Simulation summary

BaOsF6 in R-3m, at 5 GPa
functional: r2SCAN
net spin moment: 0.2 μB per atom

Fe3NiSi4 in R3, No. 146, at p = 7.5 GPa
functional: LDA
net spin moment: 0.2 μB per atom

Fe2Co5Ni in I4/mmm, No. 139, -3% axial strain in the [001] direction
functional: r2SCAN
net spin moment: 1.9 μB per atom

CuCr2S4 in Fd-3m, started as Fd-3m
functional: SCAN
net spin moment: 0.7 μB per atom
measured: saturation moment per atom = 0.71 μB (spinel)

Co3Cu in Pmmn
functional: MS-B86bl
net spin moment: 1.3 μB per atom

NbCr2Se5S in Cm, No. 8, +1% strain along [010], no Poisson relaxation
functional: r²SCAN+rVV10
net spin moment: 0.6 μB per atom

CmPt2 in Fd-3m, No. 227, -1% axial strain in the [111] direction
functional: PBEsol
net spin moment: 2.3 μB per atom

TiNi4Pt5 in P4/mmm, No. 123
functional: WC
remark: doubtful
net spin moment: 0.3 μB per atom

Mn2Co4SiGe in P4/mmm, No. 123
functional: r²SCAN-L
net spin moment: 1.2 μB per atom

Co5Fe in Cmmm, No. 65, lattice parameters set to Cu5Fe values
functional: HSE06
remark: doubtful: the cell isn't fully relaxed
net spin moment: 2.1 μB per atom

MnS in P42/mnm, No. 136, lattice parameters set to CdS values
functional: PBEsol+SOC
net spin moment: 2.5 μB per atom

CrPt2Al in P4/mmm, No. 123, lattice parameters set to CrPt2Ga values
functional: AM05
net spin moment: 0.0 μB per atom